Simulation summary

When Ca$_3$Cu$_2$O$_5$ (001) [Immm] (outermost layer O, subsurface Ca) is calculated with DFT-r2SCAN, the surface energy is 0.9 J/m². When the (010) surface of YAu3 [Pmmn] (ending in half a plane of YAu over Au) is calculated with DFT-r2SCAN, the surface energy is 1.1 J/m².